bare amorphous InGaZnO4, surface In atom (bonded to 3 O, and to N of the adsorbate; 0.7 Å below the adsorbate-free surface's top heavy atom) beside intact adsorbed SiH3(NiPr2), coverage 0.86 per nm² by PBEsol ΔSCF on r2SCAN+rVV10 geometries (remark: its lab check passed, but had no case like this; one small patch, and a learned potential made the glass; partly dissociated, with a bond stretched by over 18%; at best metastable, as a reacted form is lower; a bond of the surface opens) => In 3d5/2 BE shift from the substrate signal 0.62 eV